First-principles data

formula  space group  case  functional  remark  surface energy σ [J m-2]
AlGa3BAs5  Cm  (010) surface, 7.7 Å film  MACE-MPA-0 (machine-learned potential)  -  0.5
Ga2In2BAs5  R3m  (11-20) surface, 8.0 Å film  DFT (r2SCAN)  -  0.4
ZrRb2Cl4Br2  C2/m  (010) surface, 3.6 Å film  DFT (PBEsol)  -  0.1
Cu2HfSc3  P4mm  (110) surface, 4.5 Å film  SevenNet-l3i5 (machine-learned potential)  -  0.9
Al3Cr2  P4132  (001) surface, 6.5 Å film  DFT (r2SCAN)  doubtful: it includes the strain energy of another functional's geometry  1.4
Sc2Ti2CBi2  I4/mmm  (001) surface, 7.4 Å film  DFT (r2SCAN)  -  0.5
VTiN  P4/nmm  (100) surface, 6.0 Å film  DFT (r2SCAN)  -  2.9
GaCr2N  R3m  (11-20) surface, 4.2 Å film  PET-OMat-S (machine-learned potential)  -  1.7
GaFrSSe  P-1  (100) surface, 11.1 Å film  DFT (r2SCAN)  -  0.4
ReCs3O4  I-42m  (100) surface, 13.4 Å film  MACE-MPA-0 (machine-learned potential)  -  0.2
AgIrLa2  R-3m  (11-20) surface, 4.2 Å film  HISS  doubtful: it includes the strain energy of another functional's geometry  0.9
PdCo  P-6m2  (11-20) surface, 4.0 Å film  hybrid DFT (HSE06)  doubtful: it includes the strain energy of another functional's geometry  1.5
Sc3Rh2Pt  P4/mmm  (110) surface, 9.1 Å film  SevenNet-0 (machine-learned potential)  -  1.2
ordered InTe0.4Se0.2S0.4  R-3m  (11-20) surface, 6.2 Å film  r²SCAN+SOC  doubtful: it includes the strain energy of another functional's geometry  0.3
BeSrSbH  P3m1  (11-20) surface, 12.6 Å film  PET-OMat-S (machine-learned potential)  -  0.6
BiSrBaAt  R3m  (11-20) surface, 5.0 Å film  rMS-RPBEl  doubtful: it includes the strain energy of another functional's geometry  0.3